r²SCAN gives an intermetallic TaAl(110) slab in No. 65 a specific surface energy of 2.5 J m-2.
r2SCAN+rVV10 predicts that a Ge3SeTe2(10-10) slab in No. 164 has a specific surface energy of 0.4 J m-2.